Calculated properties

Q: What does MACE-MPA-0 (machine-learned potential) give for Rh$_{3}$Cu$_{2}$ (space group R$\bar{3}$m, #166)?
A: The compression modulus is 198 GPa.